Br3CsSr (space group #62), +1% (001) biaxial strain by DFT (PBE) => lattice constant a 8.637 Å, lattice constant b 12.04 Å, c 8.224 Å, ρ_calc 3.576 g/cm3, average nearest-neighbor distance ⟨d_NN⟩ 3.194 Å, minimum distance from Cs to its nearest neighbors 3.713 Å
ordered AlP0.75Sb0.25 (space group #38) by WC => volume per atom 22.4 A^3/atom
MoSi2-type Au2Al (space group I4/mmm), -2% uniaxial strain along [001] by DFT (PBEsol) => volume per atom 16.1 A^3/atom
Pb2SeTe4Zn3 (space group #44) by PET-MAD-S 1.6 (machine-learned potential) (remark: without LO-TO splitting) => highest Γ-point phonon frequency 195 cm-1
Cd3Hg3S5Se (space group #156) by MACE-MPA-0 (machine-learned potential) => ΔE_f -0.40 eV/atom
Cu3MgO4 (space group #107) by rev-vdW-DF2 => volume per atom 12.1 A^3/atom
orthorhombic GeN2Zn by DFT (PBEsol) => low-frequency dielectric constant 10.5
HgS2Sn, freestanding sheet by HSE06 hybrid DFT (remark: doubtful) => valence band maximum below the vacuum level 5.88 eV
HgNa4O5V (space group #63) by PBE+U => calculated k-mesh bandgap (can be wider than the actual bandgap, values under 0.1 eV given as 0) 0.81 eV
ordered BaTi0.5Zr0.5O3 (space group #123) by HSE06+D3(BJ) => calculated smallest direct gap 3.843 eV
FePd3 (space group #123) by DFT (PBEsol) (remark: not the ground state) => calculated energy band gap 0.00 eV [experiment: FePd3 (Pm-3m): band gap 0 eV (a metal, no gap)]
Zn8S5Se3 (space group P3m1), -1% biaxial strain in the (0001) plane by DFT (PBEsol) => harmonic average of the effective mass of holes over crystal directions 0.388 m₀, total energy per atom referenced to zero strain 2.121 meV atom⁻¹, mean biaxial stress (tension positive) -1.487 GPa
SSeZr, freestanding sheet, in-plane strain: +1.5%, biaxial by DFT (PBEsol) (remark: doubtful) => E_vac − E_CBM 5.12 eV
AlCr2CuTe6 (space group #146) by MACE-MPA-0 (machine-learned potential) => volume per atom 25.4 A^3/atom
ordered In0.5Al0.5P0.75As0.25 (space group #160) by RPBE (remark: doubtful) => conduction-band effective mass 0.12 m₀
GePdPtSi (space group #31) by PET-OMat-S (machine-learned potential) => shear modulus (VRH average) 53.15 GPa, E_VRH 142.1 GPa
CdBr2, sheet, on the lattice of HgBr2 by DFT (PBEsol) => valence band maximum below the vacuum level 7.17 eV
Co6Ag (space group P-3m1) by DFT (PBE) => total magnetic moment per atom 1.37 μ_B/atom
AgNaO6Ta2 (space group #146) by MACE-MPA-0 (machine-learned potential) (remark: without LO-TO splitting) => highest Γ-point phonon frequency 909 cm-1
BaLiLuO6Te (space group #216), cell parameters taken from LiBaPrTeO6 by DFT (PBE) => average nearest-neighbor distance ⟨d_NN⟩ 2.134 Å, ⟨d_NN⟩ (Lu site, 12-fold coordination) 2.841 Å
InO3Y (space group #155) by DFT (PBEsol) => single-crystal elastic constant C33 193.5 GPa, single-crystal elastic constant C44 59.92 GPa
Be12Mn (space group #139) by r2SCAN+rVV10 => density of states N(E) averaged over approximately E_F ± 0.4 eV 0.164 states/eV per atom, DOS spin polarization near E_F -14.49 %, largest local spin magnetic moment μ_spin 2.639 μB
O6Pt3Zn (space group #65), uniaxial ε_[100] = +1.5%, ε_⊥ = 0 by HSE06@PBE => calculated energy band gap 1.18 eV
GaLuO3 (space group #156), -1.2% (0001) biaxial strain by DFT (PBEsol) => ρ_calc 8.160 g/cm3, minimum distance from Ga to its nearest neighbors 1.839 Å, maximum first-shell bond length around gallium 1.920 Å, (0001) out-of-plane strain 2.255 % [experiment: unstrained GaLuO3 (phase not stated): density 8.8 g/cm³]